1. S/Cu(110) (single adatom): RPBE (remark: not checked against measurements) adatom binding energy relative to the free atom (negative = bound) -4.366 eV
2. lone Mg adatom on the Ru(0001)-(1×1)-H surface with H at the fcc sites: rev-vdW-DF2 (remark: the same calculation in r2SCAN+rVV10 missed its lab check on metal adatoms) adatom binding energy relative to the free atom (negative = bound) -1.291 eV
3. a single Ir adatom on Au(111) under 1.5% of biaxial tension: PBEsol (remark: the same calculation in r2SCAN+rVV10 missed its lab check on metal adatoms; functionals disagree on its spin) adatom binding energy relative to the free atom (negative = bound) -4.486 eV
4. sodium adatom on graphene: rev-vdW-DF2 (remark: the same calculation in r2SCAN+rVV10 missed its lab check on metal adatoms) adatom binding energy relative to the free atom (negative = bound) -0.685 eV
5. single Ti adatom on 1.5% biaxially tensile-strained Ir(111): r2SCAN+rVV10 (remark: this method missed its lab check on metal adatoms; the program warned about an electronic state) adatom binding energy relative to the free atom (negative = bound) -6.594 eV
6. single manganese adatom on platinum (111) subjected to 3% in-plane biaxial compression: r2SCAN+rVV10 (remark: this method missed its lab check on metal adatoms; the program warned about an electronic state) adatom binding energy relative to the free atom (negative = bound) -4.188 eV
7. a single Bi adatom on Rh(110): RPBE (remark: the same calculation in r2SCAN+rVV10 missed its lab check on metal adatoms) adatom binding energy relative to the free atom (negative = bound) -4.158 eV
8. a single Ru adatom on monolayer h-BN under 3% of biaxial tension: HSE06+D3(BJ)//r2SCAN+rVV10 (remark: the same calculation in r2SCAN+rVV10 missed its lab check on metal adatoms) adatom binding energy relative to the free atom (negative = bound) -1.027 eV